Simulation summary

Q: What does HISS give for O-vacancy defect near the interface of an amorphous La2O3 film on amorphous SiO2 (in the amorphous La2O3, 2.4 Å away from interface 1) (remark: one site in one model; the glass itself may hold the carrier; the same calculation in HSE06 missed its lab check)?
A: The thermodynamic charge-state transition energy (+1/0) measured from the valence band top of amorphous La2O3 is 4.38 eV and the thermodynamic charge-state transition energy (0/-1) measured from the valence band top of amorphous La2O3 is 4.86 eV.